At the r2SCAN meta-GGA level, rhombohedral Ag6MnF12 (R-3) shows a shortest Mn–F distance of 1.82 Å and a shortest Ag–F distance of 2.17 Å.
At the r2SCAN+rVV10 with HSE06 band edges level, a substitutional nitrogen impurity at the oxygen site (N(O)) in monoclinic Bi2O2Se (C2/c) (remark: further charges may be stable) shows a transition level (3+/+) above Ev of 0.62 eV, a transition level (3+/+) below Ec of 0.99 eV, a transition level (+/-) above Ev of 0.78 eV and a transition level (+/-) below Ec of 0.83 eV.
According to r2SCAN+rVV10 with HSE06 band edges, a substitutional lithium impurity at the magnesium site (Li(Mg)) in tetragonal ordered Mg0.5Hg0.5Se (P-4m2) (at the chemical potential limit most favorable to the defect) has a defect formation energy ΔHD,q (q = +1, EF = EV) of 0.64 eV and a defect formation energy ΔHD,q (q = -1, EF = EV) of 1.15 eV.
At the r2SCAN meta-GGA level, the (10-11) surface of Sc4NiPt2Zn (R-3m) (ending in half a plane of Zn over Sc) shows a scalar surface stress ½ Tr f (positive if tensile) of 1.2 N/m.
According to r2SCAN with HSE06 band edges, hydrogen at an interstitial site (H(i)) in cubic Na8GeAs4 (Fd-3m) (at the chemical potential limit most favorable to the defect) (remark: further charges may be stable) has an energy of defect formation with the Fermi level at the gap centre of 0.86 eV.
According to r2SCAN+rVV10 with HSE06 band edges, Se on Br's site in Mg2BrCl3 (R-3m) (remark: further charges may be stable) has a zero-phonon line for electron capture in charge state 0 of 3.89 eV, a reorganisation energy λ for electron capture by a centre of charge 0 of 0.98 eV, a mean phonon energy Eph for capture of an electron by the 0 charge state of 32 meV, a Huang–Rhys factor S (lower bound, electron capture, q = 0) of 30.3, a classical energy barrier to non-radiative electron capture by the defect in charge state 0 of 2.15 eV and an emission peak energy for radiative electron capture in charge state 0 of 2.91 eV.
According to r2SCAN with HSE06 band edges, a substitutional sulfur impurity at the nitrogen site (S(N)) in monoclinic Sr2TaN3 (C2/c) (frac. coords [0.17, 0.34, 0.37], Wyckoff symbol 8f) has an unpaired-electron count n_unp at a net charge of +1 of 0.00, an unpaired-electron count n_unp at a net charge of 0 of 1 and an unpaired-electron count n_unp at a net charge of -2 of 1.
According to r2SCAN meta-GGA, the (10-10) face of trigonal Ti6Pb2O (P-3m1) (TiPb termination above 2 Ti) has a local moment on the titanium atoms nearest the surface of 0.76 Bohr magnetons.
At the r2SCAN with HSE06 band edges level, a vacant fluorine site (Va(F)) in tetragonal BaSrAg2Te2F2 (P4mm) shows a donor level (+/0) above Ev of 1.48 eV and a donor level (+/0) below Ec of 0.81 eV.
At the DD-RSH-CAM level, a mercury-on-tellurium antisite (Hg(Te)) in cubic ordered Mg0.25Hg0.75Te (P-43m) shows a transition level (2+/0) above Ev of 0.85 eV and a transition level (2+/0) below Ec of 0.17 eV.
At the r2SCAN meta-GGA level, the (100) face of tetragonal ordered Ta0.5Nb2.5Sb (P-4m2) (a half layer of Nb termination above TaNbSb) shows an electron work function of 3.79 eV.
According to r2SCAN meta-GGA, the (100) surface of SrIrIn4 (Pmma) (ending in half a plane of In over In and SrIrIn) has a scalar surface stress ½ Tr f (positive if tensile) of -0.1 N/m.
According to r2SCAN meta-GGA, the (31-42) surface of Sr3Y(BO3)3 (R-3) (ending in O over O, O and BO, from the bulk band edges) has an ionization energy of 5.73 eV.
At the r2SCAN with HSE06 band edges level, a vacant oxygen site (Va(O)) in triclinic Ca4P6O19 (P-1) (crystallographic site 2i, (x, y, z) = (0.18, 0.97, 0.44)) (remark: further charges may be stable) shows an unpaired-electron count n_unp at a net charge of +2 of 0.00, an unpaired-electron count n_unp at a net charge of +1 of 1 and an unpaired-electron count n_unp at a net charge of 0 of 0.00.
According to DD-RSH-CAM, O on P's site in Sr3(BO3)P (P63/mmc) has a donor level (+/0) above Ev of 2.06 eV, a donor level (+/0) below Ec of 1.50 eV, an acceptor level (0/-) above Ev of 2.88 eV and an acceptor level (0/-) below Ec of 0.68 eV.
At the r2SCAN meta-GGA level, a dilute Sn impurity in transjordanite (Ni2P) (remark: it replaces P; with a chemical potential of -0.6 eV for the replaced atom) shows a solution energy E_sol (elemental solute reference) of 0.92 eV.
At the r2SCAN with HSE06 band edges level, a substitutional carbon impurity at the phosphorus site (C(P)) in cubic ordered Ga0.75Al0.25P (P-43m) shows an acceptor level (0/-) above Ev of 0.08 eV and an acceptor level (0/-) below Ec of 2.22 eV.
According to r2SCAN meta-GGA, a chemically disordered alloy of BeTe0.754Se0.246 (F-43m) has an avg. NN spacing (Be–Te) of 2.44 Å and an avg. NN spacing (Be–Se) of 2.29 Å.
According to r2SCAN meta-GGA, the (001) face of orthorhombic SrAuSn2 (Cmcm) (SrAuSn2 termination above SrAuSn2) has a change in distance of the outermost Sr atoms from the slab midplane on relaxation of -0.15 Å and a change in distance of the outermost Au atoms from the slab midplane on relaxation of -0.27 Å.
According to r2SCAN meta-GGA, the (001) surface of AgCuPO4 (Pbca) (ending in Cu over 2 O) has an occupied surface-state energy referenced to the valence band top of 0.24 eV, an offset of the empty surface band minimum below the bulk CBM of 0.20 eV and a scalar surface stress ½ Tr f (positive if tensile) of 0.0 N/m.
According to r2SCAN+rVV10 with HSE06 band edges, Al on Sn's site in Sn(IO3)4 (P-1) (in equilibrium with the phases into which the crystal would decompose) has a defect formation energy ΔHD,q (q = +2, EF = EV) of 0.68 eV, a defect formation energy ΔHD,q (q = 0, EF = EV) of 1.40 eV and a defect formation energy ΔHD,q (q = -1, EF = EV) of 2.25 eV.
At the r2SCAN meta-GGA level, the (01-15) surface of K2SrCr2O8 (R-3m) (ending in O over 2 O) shows a surface formation energy of 0.36 J m⁻².
At the r2SCAN with HSE06 band edges level, a substitutional cobalt impurity at the scandium site (Co(Sc)) in monoclinic Sc2Se3 (C2/m) (Wyckoff position 4g (0, 0.33, 0), chemical potential limit giving the lowest defect formation energy) shows an energy of defect formation with the Fermi level at the gap centre of 0.90 eV.
According to r2SCAN meta-GGA, tetragonal Hf5Te4 (I4/m) has a DOS at EF with SOC of 0.59 per eV per atom.